formula; space group; theory; remark; result
Zr2BaSrO6; No. 38; PBE; doubtful; reciprocal of the direction-averaged inverse hole effective mass 1.340 m₀
Ga2SbAs; No. 156; PET-OMat-S (machine-learned potential); -; atomic volume 26.9 Å3/atom